Calculated properties

| Crystal | Symmetry | System | Theory | Magnetization M [μ_B/atom] |
|---|---|---|---|---|
| Fe₆Co | I4/mmm, No. 139 | (001) facet, film thickness 9.8 Å | PBEsol+SOC | 2.5 |
| MnAu₈Cu₂ | - | (110)-cut slab, around 8 Å in thickness, indices relative to the ordered structure's axes, outermost Au exchanged for Ag | HSE06 hybrid DFT | 0.4 |